Simulation summary

Y$_{4}$GeSb$_{2}$Te in #10 by r²SCAN+rVV10 -> yttrium 4d occupation number per atom 2.0, centroid of the occupied Y 4d PDOS (E$_{F}$ = 0) -2.53 eV, germanium 4s occupation number per atom 1.4, centroid of the occupied Ge 4s PDOS (E$_{F}$ = 0) -7.78 eV, germanium 4p occupation number per atom 3.3, centroid of the occupied Ge 4p PDOS (E$_{F}$ = 0) -1.36 eV